CoRh (C2/m, #12), (001) surface plane, slab thickness = 7.9 Å / PBEsol / work function Φ 4.91 eV
AlGa4N3P2 (R3m, #160), (11-20) surface plane, slab thickness = 6.8 Å / r2SCAN / CBM depth below vacuum 3.84 eV
AgCu4Rh3 (P3m1, #156) / PET-OMat-S (machine-learned potential) / formation energy per atom 0.09 eV per atom
silica (I4_1/amd, #141), (100) surface plane, slab thickness = 3.5 Å / PBEsol / CBM depth below vacuum 3.20 eV [observed: SiO2 (amorphous): electron affinity 0.9 eV (300 K, approximate)]
MoN2Zr (P-6m2, #187), (11-20) surface plane, slab thickness = 7.3 Å / PBEsol / mean NN distance 2.100 Å / slab thickness d between the centres of the outermost atoms 6.103 Å / minimum interatomic distance 1.984 Å
HfO8Sn3 (Cmmm, #65), Hf_Sn^0 (site 1 of 2), supercell size: 24 atoms / HSEsol / theoretical largest energy gap near the Fermi level 3.552 eV / theoretical energy separation between the highest filled and lowest empty states 3.552 eV
HfO8Si2Zr (I-4m2, #119), V_O^0 (site 1 of 2), 36-atom supercell, referenced to the pure elements / MACE-MPA-0 (machine-learned potential) / formation enthalpy 5.63 eV
Bi3SbSe3Te3 (Cm, #8) / PBEsol / minimum interatomic distance 2.818 Å